DFT results

With DFT-r2SCAN, we obtain for RbBaTa₂Nb₃O₉ (P4mm) a D_calc of 7.91 g cm⁻³, a formation energy with respect to competing phases of 1 meV atom⁻¹, a cohesive energy (E_coh) of 6.71 eV per atom and a DOS at EF of 0.18 per eV per atom.

Calculations on Ba₅V₃O₁₃ (P6₃/m) with r2SCAN+U yield a D_calc of 4.62 g cm⁻³ and a formation energy with respect to competing phases of 46 meV atom⁻¹.

With DFT-r2SCAN, we obtain for ZnAl₂As₂Te (Pca2₁) a D_calc of 4.46 g cm⁻³, a formation energy with respect to competing phases of 33 meV atom⁻¹ and a cohesive energy (E_coh) of 3.35 eV per atom.

With DFT-r2SCAN, we obtain for VFe3Co4 (R-3m) a D_calc of 8.13 g cm⁻³, a cohesive energy (E_coh) of 4.87 eV per atom and a DOS at EF of 0.37 per eV per atom.

Calculations on kesterite CCdTS with r2SCAN+rVV10 yield a D_calc of 4.83 g cm⁻³, a formation energy with respect to competing phases of 11 meV atom⁻¹ and a cohesive energy (E_coh) of 3.69 eV per atom. Measurements on Cu2CdSnS4 (tetragonal, I-42m) find a density of 4.75 g/cm³.

Calculations on Ni11O12 (C2) with r2SCAN+U yield a D_calc of 6.49 g cm⁻³.

Calculations on MgBeSnSiN₄ (Pc) with DFT-r2SCAN yield a D_calc of 4.54 g cm⁻³, a formation energy with respect to competing phases of 46 meV atom⁻¹ and a cohesive energy (E_coh) of 4.97 eV per atom.

With DFT-r2SCAN, we obtain for pentasodium aluminate (P2₁/m) a D_calc of 2.77 g cm⁻³ and a cohesive energy (E_coh) of 4.00 eV per atom.